First-principles data

| Crystal | Symmetry | Case | Theory | Remark | Result |
|---|---|---|---|---|---|
| V3PdCu | I4mm | -3% biaxial strain in the (001) plane | MS1 | - | DOS near EF (about ±0.2 eV) 0.861 states/eV per atom |
| NbSi4C5 | R3m | - | DFT (r2SCAN) | - | DOS near EF (about ±0.2 eV) 0.235 states/eV per atom |
| BaIrRhO6 | P312 | at 2 GPa | LAK | doubtful: the average over energy may be far from the value at the Fermi level itself, and can even change the other way | DOS near EF (about ±0.2 eV) 0.375 states/eV per atom |
| Y3PSb2 | P-3m1 | - | LAK | - | DOS near EF (about ±0.2 eV) 0.126 states/eV per atom |
| BaSrZn2Sn2 | P-3m1 | - | DFT (PBEsol) | - | DOS near EF (about ±0.2 eV) 0.255 states/eV per atom |
| Sc6C2N | C2/m | at the lattice parameters of Y6C2N | DFT (PBEsol) | - | DOS near EF (about ±0.2 eV) 1.234 states/eV per atom |
| CoPd4Zn | P4/mmm | pressurized to 12 GPa | v2-sregTM | - | DOS near EF (about ±0.2 eV) 0.644 states/eV per atom; spin polarization around the Fermi energy -46.50 %; maximum site-projected spin moment 2.030 Bohr magnetons |
| La2Rh2PdGa3 | Amm2 | - | DFT (PBEsol) | - | DOS near EF (about ±0.2 eV) 0.699 states/eV per atom |